{"formula": "unsupported (100) nanosheet comprising 6 cationic layers of antipolar Pbca-ZrO2", "case": "H2O adsorbed on both surfaces at 2 per 27 Å² each, indexed to lattice parameters 10.1, 5.3 and 5.1 Å", "xc": "PBEsol on r2SCAN+rVV10 geometries", "remark": "not checked against measurements", "energy with respect to the bulk monoclinic (P21/c) phase and isolated H2O at 0 K [meV per cation]": 0.1, "energy of the parent bulk crystal relative to the bulk monoclinic (P21/c) phase [meV per cation]": 41.0}
{"formula": "a free-standing (100) film of 6 cation layers cut from polar orthorhombic (Pca21) HfO2", "case": "polar axis c, with 4 H2O taken up on each face per 25 Å² cell", "xc": "r2SCAN+rVV10", "remark": "not checked against measurements", "energy with respect to the bulk monoclinic (P21/c) phase and isolated H2O at 0 K [meV per cation]": -245.7, "energy of the parent bulk crystal relative to the bulk monoclinic (P21/c) phase [meV per cation]": 44.8}